Compound & Symmetry & Method & Result \\
\hline
Ti2PdBi & P-3m1 & r²SCAN+rVV10 & Ti 3d orbital occupancy per atom 2.9; band center ε_3d − EF of occupied Ti states -1.45 eV; Pd 4d orbital occupancy per atom 9.2; band center ε_4d − EF of occupied Pd states -3.88 eV; Bi 6s orbital occupancy per atom 1.8; band center ε_6s − EF of occupied Bi states -10.62 eV \\
α-AgSbS2 & C2/c & DFT-r2SCAN & Ag 4d orbital occupancy per atom 9.8; occupied Ag 4d band center relative to the valence band maximum -3.08 eV; Sb 5s orbital occupancy per atom 1.8; occupied Sb 5s band center relative to the valence band maximum -8.39 eV; Sb 5p orbital occupancy per atom 2.4; S 3p orbital occupancy per atom 4.7 \\
K2NiF4-type Rb2ZnF4 & I4/mmm & DFT-r2SCAN & Rb 4p orbital occupancy per atom 6.0; occupied Rb 4p band center relative to the valence band maximum -8.09 eV; Zn 3d orbital occupancy per atom 10; occupied Zn 3d band center relative to the valence band maximum -3.12 eV; F 2p orbital occupancy per atom 5.8; occupied F 2p band center relative to the valence band maximum -2.13 eV \\
orthorhombic Y11Ni4Zn9 & #65 & DFT-r2SCAN & Y 4d orbital occupancy per atom 2.5; band center ε_4d − EF of occupied Y states -1.76 eV; Ni 3d orbital occupancy per atom 8.9; band center ε_3d − EF of occupied Ni states -1.96 eV; Zn 3d orbital occupancy per atom 9.9; band center ε_3d − EF of occupied Zn states -7.08 eV \\
rhombohedral NaGa3Te5 & #155 & r²SCAN+rVV10 & Ga 4s orbital occupancy per atom 1.2; occupied Ga 4s band center relative to the valence band maximum -6.78 eV; Ga 4p orbital occupancy per atom 1.9; Te 5s orbital occupancy per atom 1.7; occupied Te 5s band center relative to the valence band maximum -10.66 eV; Te 5p orbital occupancy per atom 4.3 \\
CaPb2SnSe4 & P2/m & r²SCAN+rVV10 & Se 4p orbital occupancy per atom 4.8; occupied Se 4p band center relative to the valence band maximum -3.08 eV \\
Ti6IrGa3 & P21/m & DFT-r2SCAN & Ti 3d orbital occupancy per atom 2.9; band center ε_3d − EF of occupied Ti states -1.67 eV; Ir 5d orbital occupancy per atom 7.9; band center ε_5d − EF of occupied Ir states -3.83 eV; Ga 4s orbital occupancy per atom 1.2; band center ε_4s − EF of occupied Ga states -7.04 eV \\
tetragonal Tl2TeBr2Cl4 & #87 & r²SCAN+rVV10 & Tl 6s orbital occupancy per atom 2.0; occupied Tl 6s band center relative to the valence band maximum -3.50 eV; Tl 6p orbital occupancy per atom 0.7; Te 5s orbital occupancy per atom 2.0; occupied Te 5s band center relative to the valence band maximum -10.66 eV; Te 5p orbital occupancy per atom 2.7 \\
rhombohedral ScInTeSe & #160 & r²SCAN+rVV10 & Te 5p orbital occupancy per atom 4.6; occupied Te 5p band center relative to the valence band maximum -3.19 eV; Se 4p orbital occupancy per atom 4.7; occupied Se 4p band center relative to the valence band maximum -3.70 eV \\
orthorhombic TlCaBiO4 & #74 & DFT-r2SCAN & Tl 6s orbital occupancy per atom 0.8; occupied Tl 6s band center relative to the valence band maximum -6.03 eV; Tl 6p orbital occupancy per atom 0.7; occupied Tl 6p band center relative to the valence band maximum -3.69 eV; Bi 6s orbital occupancy per atom 1.8; occupied Bi 6s band center relative to the valence band maximum -8.34 eV \\
monoclinic C12H10Cl3P & #15 & r²SCAN+rVV10 & C 2p orbital occupancy per atom 3.1; H 1s orbital occupancy per atom 0.7; occupied H 1s band center relative to the valence band maximum -5.13 eV; P 3p orbital occupancy per atom 2.5; Cl 3p orbital occupancy per atom 5.3; occupied Cl 3p band center relative to the valence band maximum -2.09 eV \\
orthorhombic V7Al & #65 & DFT-r2SCAN & V 3d orbital occupancy per atom 4.0; band center ε_3d − EF of occupied V states -1.39 eV; Al 3p orbital occupancy per atom 2.7; band center ε_3p − EF of occupied Al states -2.69 eV \\